First-principles data

When the recoil ejection of O from the surface of bare α-quartz SiO2(0001), closed by siloxane bridges (kick 25° from the outward normal at a random open azimuth to the O atom, which has 2 O-Si bonds to the surface and is outermost, 1.44 nm² cell at 0 K) is calculated with DFT (r2SCAN), the mean length of its O-Si bonds to the surface (before the kick) is 1.61 Å, the Bader partial charge on the recoil oxygen atom before it is kicked is -1.61 e and the mean Bader charge on the bonded Si neighbors before the kick is 3.22 e.